Computed values

ScAgSn(112̄0) (space group #187), 11.7 Å thick
functional: HSE06
work function: 4.27 eV

LaPdSb2 (space group P4/nmm), (100) surface, 4.5 Å film
functional: HSE06
work function: 4.11 eV

ZrTa₈Nb₂(0 0 1) (space group #12), 7.1 Å thick
functional: PBEsol
work function: 3.94 eV

RhPd(112̄0) (space group #156), 5.4 Å thick
functional: r2SCAN
work function: 4.88 eV

Nb2CuCS2 (space group P3m1), (11-20) surface, 5.0 Å film
functional: HSE06
work function: 4.83 eV

IrAg₂Zn₈(0 0 1) (space group #71), 5.7 Å thick
functional: HSE06
work function: 3.91 eV

Li₂PtAl(1 1 0) (space group #216), 6.4 Å thick
functional: PBEsol
work function: 3.86 eV

Ca₂Pd₂Bi, (100)-oriented slab, ~8 Å thick, indexed on the ordered crystal's axes, outermost Ca replaced by Ba
functional: r2SCAN
work function: 1.87 eV

B2 DyAl(1 1 0), 10.1 Å thick
functional: PBEsol
work function: 3.17 eV

ordered Ta₁.₅Nb₁.₅Pt(101̄0) (space group #155), 4.2 Å thick
functional: r2SCAN
work function: 3.93 eV

Rh4NiZn (space group C2/m), (100) surface, 13.0 Å film
functional: MS-B86bl
work function: 4.86 eV

Au₂AgZn, (110)-oriented slab, approx. thickness 10 Å, Cu instead of the outermost Ag
functional: r2SCAN
remark: doubtful
work function: 4.62 eV

Hf₂ZrIn₃, (010)-oriented slab, ~13 Å thick ({110} of the parent tetragonal lattice)
functional: r2SCAN
work function: 3.98 eV

Cu₅Sb, (010)-oriented slab, approx. thickness 8 Å, Bi instead of the outermost Sb
functional: HSE06
work function: 4.11 eV

TaNi₂Te₂ (space group #62), 2D sheet, 1-layer
functional: r2SCAN+rVV10
work function: 4.47 eV

Sc₃Co₂Si₄(0 1 0) (space group #12), 3.9 Å thick
functional: r2SCAN
work function: 3.29 eV